Compound; Space group; Case; Method; Calculated bandgap energy [eV]; measured
GeGa₂Se₄; -; atomically thin sheet; DFT-r2SCAN; 0.0; -
rhombohedral CuAsS₂; R3m; -; DFT (LDA); 0.4; -
orthorhombic Ga₄Al₃N₃As₄; Imm2; -; DFT (LDA); 0.0; -
MgZn5Se2Te4; P3m1; +0.75% uniaxial strain along [1-100]; DFT-HSE06; 1.6; -
Ni2CuSn; Fm-3m; -; HSE03; 0.0; -
tetragonal Pd₁₀InHgSe₂; I4/mmm; +1% biaxial strain in the (001) plane; DFT-r2SCAN; 0.0; -
monoclinic Ta₂WSnS₈; Cm; at 4 GPa; r2SCAN+D3(BJ); 0.0; -
Au3Cu; Pmmn; +1.6% biaxial strain in the (001) plane, other dimensions held; DFT-r2SCAN; 0.0; unstrained Au3Cu (ordered L1_2, Pm-3m): band gap = 0 eV (metallic, no gap)
VMo8; I4/mmm; +1.6% biaxial strain in the (001) plane; DFT-PBEsol; 0.0; -
PbCd4Te5; Imm2; -; DFT-r2SCAN; 1.5; -
trigonal SnGeTe₃; P3̄1m; -3% biaxial strain in the (0001) plane; optB88-vdW; 0.0; -
monoclinic HfZr₂STe₅; Cm; +1% biaxial strain in the (001) plane; HSE06+D3(BJ); 0.0; -
orthorhombic VTe; Cmcm; +2% biaxial strain in the (001) plane, other dimensions held; HSE12s; 0.7; -
monoclinic MgCd₃SeSTe₂; Cm; -; GW (G0W0 from r2SCAN); 2.0; -
Ga7AlTe8; P3m1; on the lattice of Ga7AlSe8; DFT (LDA); 0.0; -
NbCo; R-3m; -; DFT-HSE06; 0.0; -
orthorhombic YHfNO₂; I2₁2₁2₁; -; MN15-L; 3.1; -
hexagonal CoNi₅; P6̄2m; +2% biaxial strain in the (0001) plane, other dimensions held; PBEsol+DMFT; 0.0; -
TlAlPAs; Pmm2; on the lattice of InAlPAs; DFT-PBEsol; 0.2; -
AlVCl4I2; C2/m; -; r2SCAN+rVV10; 0.7; -
C2HgN2Se2; P21/c; -1% uniaxial strain along [010]; HSE06+D3; 3.3; -
orthorhombic C₂Cl₄N₃P; Cmcm; +1% biaxial strain in the (001) plane; HSE06+D3; 5.0; -
orthorhombic Cs₂Na₂ZrSe₄; C222; -; DD-RSH-CAM; 4.5; -
Hf2WCo3AlGe2; Pm; on the lattice of Ti2WCo3AlGe2; HSE03; 0.0; -